With r2SCAN, we obtain for amorphous indium zinc oxide (In:Zn = 1:2 in atomic ratio) with interstitial oxygen (at a site where it rests at charge 0 as a peroxide ion, with O bonded to Zn at 2.00 Å, Zn at 2.07 Å, In at 2.24 Å, and O bonded to In at 2.19 Å, In at 2.51 Å) (remark: a learned potential made the glass; not checked against measurements, and a related check on crystals missed; a single hole may be bound too weakly; one site in one model; a lower form of another sort isn't counted; the holes would rather be in the valence band) an effective two-electron correlation energy (U_eff) of -1.08 eV. With HSE06, we obtain for O_i in low-density a-InGaZnO₄ (ρ = 5.24 g/cm³) (site forming a peroxide in charge state 0, one O bonded to two Ga (1.94 and 1.97 Å), the other to Zn (1.97 Å) and In (2.34 Å)) (remark: a learned potential made the glass; not checked against measurements, and a related check on crystals missed; a single hole may be bound too weakly; one site in one model; includes a lasting rearrangement of the glass) an effective two-electron correlation energy (U_eff) of -0.25 eV.